DFT results

HSE06 on r²SCAN+rVV10 geometries predicts that an unsupported 6-cation-layer ZrO2 (100) slab cleaved from the centrosymmetric orthorhombic Pbcn phase (H2O adsorbed on both surfaces at 1 per 29 Å² each, indexed to lattice parameters 5.0, 5.6 and 5.2 Å) (remark: the same calculation in r2SCAN+rVV10 missed its lab check; the Pbcn crystal isn't quite a minimum) has a γ_surf (mean of both faces, relative to the crystal and free H2O at 0 K) of 0.89 J/m2 and an average adsorption energy E_ads per H2O molecule, referenced to the clean slab (negative if favourable) of -2.116 eV.
r²SCAN on r²SCAN+rVV10 geometries predicts that a slab model of the monoclinic Hf0.5Zr0.5O2 (100) surface (P21/c, free-standing, 6 cation layers) (Hf/Zr in alternate layers, double-sided adsorption, 2 HF per side, cell area 27 Å²) (remark: not checked against measurements) has a γ_surf (mean of both faces, relative to the crystal and free HF at 0 K) of -0.83 J/m2, a ΔE vs. bulk m-phase (P21/c) and free HF at 0 K of -238.2 meV per cation and an average adsorption energy E_ads per HF molecule, referenced to the clean slab (negative if favourable) of -2.287 eV.
r²SCAN on r²SCAN+rVV10 geometries gives a slab model of the antipolar orthorhombic Pbca HfO2 (100) surface (free-standing, 6 cation layers) (H2O adsorbed on both surfaces at 1 per 26 Å² each, indexed to lattice parameters 10.0, 5.2 and 5.0 Å) (remark: the same calculation in r2SCAN+rVV10 missed its lab check) a γ_surf (mean of both faces, relative to the crystal and free H2O at 0 K) of 0.90 J/m2 and an average adsorption energy E_ads per H2O molecule, referenced to the clean slab (negative if favourable) of -1.989 eV.